Calculated properties

At the r2SCAN+rVV10 fit to orders level, Mn2Na2OSe2 [No. 139] (transition: Néel) shows a paramagnetic Curie temperature θp by total-energy mapping of magnetic orders of -798 K, a spin-wave bandwidth (total-energy mapping method) of 43 meV and a magnon velocity from energy mapping of 11.3 km s⁻¹.
According to r2SCAN+U+rVV10 fit to orders, Cl4CuFe [No. 112] has a paramagnetic Curie temperature θp by total-energy mapping of magnetic orders of -2 K.
At the r2SCAN+U fit to orders level, tetragonal CrF3K shows a paramagnetic Curie temperature θp by total-energy mapping of magnetic orders of 133 K. In the lab, it shows a Curie-Weiss temperature of 2.7 K (magnetic susceptibility).
At the r2SCAN fit to orders level, BaMn2P2 [No. 139] (transition: Néel) shows a paramagnetic Curie temperature θp by total-energy mapping of magnetic orders of -2469 K, a spin-wave bandwidth (total-energy mapping method) of 209 meV and a magnon velocity from energy mapping of 40.8 km s⁻¹.
According to r2SCAN+U+rVV10 fit to orders, TlMoCl6 [R3] (transition: Néel) has a paramagnetic Curie temperature θp by total-energy mapping of magnetic orders of -120 K.
According to r2SCAN+U+rVV10 fit to orders, Cl9Fe2K3 [No. 5] (transition: Néel) has a paramagnetic Curie temperature θp by total-energy mapping of magnetic orders of -317 K, a spin-wave bandwidth (total-energy mapping method) of 22 meV and a magnon velocity from energy mapping of 9.4 km s⁻¹.
At the r2SCAN+rVV10 fit to orders level, As3FK2Mn4 [No. 119] (transition: Curie) shows a paramagnetic Curie temperature θp by total-energy mapping of magnetic orders of -2015 K.
According to r2SCAN+U fit to orders, MnBr2 [C2/m] (transition: Curie) has a paramagnetic Curie temperature θp by total-energy mapping of magnetic orders of -28 K, a spin-wave bandwidth (total-energy mapping method) of 13 meV and a spin-wave stiffness D from energy mapping of 15 meV Å². As measured, MnBr2 (P-3m1) has a Curie-Weiss temperature of -2 K (fit 70-180 K).
According to r2SCAN fit to orders, As2Mg2Mn [No. 72] (transition: Néel) has a paramagnetic Curie temperature θp by total-energy mapping of magnetic orders of -1687 K, a spin-wave bandwidth (total-energy mapping method) of 221 meV and a magnon velocity from energy mapping of 85.5 km s⁻¹.
At the r2SCAN+rVV10 fit to orders level, AsLiMn [No. 129] (transition: Néel) shows a paramagnetic Curie temperature θp by total-energy mapping of magnetic orders of -2135 K.
At the r2SCAN+U fit to orders level, HgMn2O4 [No. 141] (transition: Néel) shows a paramagnetic Curie temperature θp by total-energy mapping of magnetic orders of -129 K.
At the r2SCAN fit to orders level, ordered Cs0.5K0.5FeO2 [No. 82] (transition: Curie) shows a paramagnetic Curie temperature θp by total-energy mapping of magnetic orders of -2061 K and a spin-wave bandwidth (total-energy mapping method) of 192 meV.
According to r2SCAN fit to orders, FeO2Rb [No. 122] (transition: Néel) has a paramagnetic Curie temperature θp by total-energy mapping of magnetic orders of -2041 K, a spin-wave bandwidth (total-energy mapping method) of 191 meV and a magnon velocity from energy mapping of 58.8 km s⁻¹.
At the r2SCAN+U+rVV10 fit to orders level, Fe2OBr4 [C2/m] (transition: Néel) shows a paramagnetic Curie temperature θp by total-energy mapping of magnetic orders of -969 K, a spin-wave bandwidth (total-energy mapping method) of 77 meV and a magnon velocity from energy mapping of 24.0 km s⁻¹.
At the r2SCAN+U fit to orders level, FeLiMnO3 [No. 20] (transition: Néel) shows a paramagnetic Curie temperature θp by total-energy mapping of magnetic orders of -1363 K.
According to r2SCAN+U fit to orders, SrMn5O6 [P31m] (transition: Néel) has a paramagnetic Curie temperature θp by total-energy mapping of magnetic orders of -658 K.
At the r2SCAN fit to orders level, AlCrS4V [No. 26] (transition: Néel) shows a paramagnetic Curie temperature θp by total-energy mapping of magnetic orders of -329 K.
At the r2SCAN+U fit to orders level, Cl2Co [No. 227] (transition: Curie) shows a paramagnetic Curie temperature θp by total-energy mapping of magnetic orders of 26 K. When Cl2Co (CdCl2 type, R-3m) is measured, the Curie-Weiss temperature is 38.1 K (magnetic susceptibility).
According to r2SCAN+U fit to orders, CoNi4O5 [No. 87] (transition: Néel) has a paramagnetic Curie temperature θp by total-energy mapping of magnetic orders of -346 K, a spin-wave bandwidth (total-energy mapping method) of 131 meV and a magnon velocity from energy mapping of 37.0 km s⁻¹.
According to r2SCAN+U fit to orders, CoF6K2Pd [No. 123] has a paramagnetic Curie temperature θp by total-energy mapping of magnetic orders of -472 K and a Néel temperature in the mean-field approximation from a fit to the energies of magnetic configurations of 1126 K.
At the r2SCAN+U fit to orders level, F4K2MnO [No. 123] (transition: Néel) shows a paramagnetic Curie temperature θp by total-energy mapping of magnetic orders of -488 K, a spin-wave bandwidth (total-energy mapping method) of 77 meV and a magnon velocity from energy mapping of 42.5 km s⁻¹.
According to r2SCAN+U+rVV10 fit to orders, Mn4AsCl5 [C2/m] (transition: Néel) has a paramagnetic Curie temperature θp by total-energy mapping of magnetic orders of -279 K, a spin-wave bandwidth (total-energy mapping method) of 19 meV and a magnon velocity from energy mapping of 4.1 km s⁻¹.
According to r2SCAN fit to orders, FFeO [No. 31] (transition: Néel) has a paramagnetic Curie temperature θp by total-energy mapping of magnetic orders of -1890 K, a spin-wave bandwidth (total-energy mapping method) of 145 meV and a magnon velocity from energy mapping of 49.9 km s⁻¹.
According to r2SCAN+U+rVV10 fit to orders, BrCl5CrMn2 [No. 31] (transition: Néel) has a paramagnetic Curie temperature θp by total-energy mapping of magnetic orders of -97 K, a spin-wave bandwidth (total-energy mapping method) of 14 meV and a magnon velocity from energy mapping of 5.2 km s⁻¹.
According to r2SCAN+U fit to orders, MnO [No. 38] (transition: Néel) has a paramagnetic Curie temperature θp by total-energy mapping of magnetic orders of -855 K. In experiments on MnO (fcc, Fm-3m), the Curie-Weiss temperature is -610 K.
According to r2SCAN+U fit to orders, RbCrCl3 [P3121] (transition: Curie) has a paramagnetic Curie temperature θp by total-energy mapping of magnetic orders of 458 K, a spin-wave bandwidth (total-energy mapping method) of 109 meV and a spin-wave stiffness D from energy mapping of 227 meV Å².
According to r2SCAN+U fit to orders, K2MgCrF6 [P4/mmm] (transition: Néel) has a paramagnetic Curie temperature θp by total-energy mapping of magnetic orders of -32 K.
According to r2SCAN+U fit to orders, Cl4FeK [No. 82] (transition: Curie) has a paramagnetic Curie temperature θp by total-energy mapping of magnetic orders of 2 K, a spin-wave bandwidth (total-energy mapping method) of 0.000 meV and a spin-wave stiffness D from energy mapping of 1 meV Å².
At the r2SCAN+U fit to orders level, O2V [No. 29] (transition: Curie) shows a paramagnetic Curie temperature θp by total-energy mapping of magnetic orders of 323 K and a spin-wave stiffness D from energy mapping of 331 meV Å². Experimentally, O2V (phase not stated) has a Curie-Weiss temperature of -629 K (metallic phase above 340 K, magnetic susceptibility).
At the r2SCAN+U fit to orders level, KCo2F7 [C2/m] (transition: Néel) shows a paramagnetic Curie temperature θp by total-energy mapping of magnetic orders of -276 K.
According to r2SCAN+U fit to orders, AlCr3O6 [No. 3] (transition: Néel) has a paramagnetic Curie temperature θp by total-energy mapping of magnetic orders of -182 K, a spin-wave bandwidth (total-energy mapping method) of 57 meV and a magnon velocity from energy mapping of 9.2 km s⁻¹.
According to r2SCAN+U fit to orders, CrFe3O6 [No. 148] (transition: Curie) has a paramagnetic Curie temperature θp by total-energy mapping of magnetic orders of -842 K, a spin-wave bandwidth (total-energy mapping method) of 107 meV and a spin-wave stiffness D from energy mapping of 1554 meV Å².